DFT results

Pd1 Pt1 Te2 (space group Pmmm) (uniaxial strain ε = +3% along [001]) was studied in GGA-PBEsol (remark: doubtful), where its length of lattice vector c equals 6.975 Å.
ScIn2GaO6 (space group R3) (+2% uniaxial strain along [1-100]) was studied in GGA-PBEsol, where its length of lattice vector c equals 14.12 Å, its density ρ equals 6.259 g/cm3, its mean nearest-neighbour distance equals 2.030 Å, its shortest Sc–neighbor distance in the first coordination shell equals 2.041 Å, its maximum first-shell Sc–neighbour separation r_max equals 2.204 Å and its average lateral strain equals -0.713 %.
Ca1 P1 S1 Y1 (space group P4/mmm) ((100) biaxial strain, ε = -1.6%) was studied in GGA-PBEsol, where its length of lattice vector c equals 5.552 Å, its density ρ equals 3.678 g/cm3, its mean nearest-neighbour distance equals 2.776 Å, its shortest Y–neighbor distance in the first coordination shell equals 2.776 Å, its maximum first-shell Y–neighbour separation r_max equals 2.795 Å and its out-of-plane strain normal to (100) equals 1.035 %.
In experiments on unstrained Ag (Fm-3m), the density is 10.5 g/cm³ (bulk). Within r²SCAN, metallic silver (space group R3̄m) (uniaxial strain ε = -1.5% along [11̄00]) is found to have a length of lattice vector c of 21.60 Å, a density ρ of 10.38 g/cm3, a mean nearest-neighbour distance of 2.863 Å, a shortest Ag–neighbor distance in the first coordination shell of 2.863 Å, a maximum first-shell Ag–neighbour separation r_max of 2.934 Å and an average lateral strain of 0.584 %.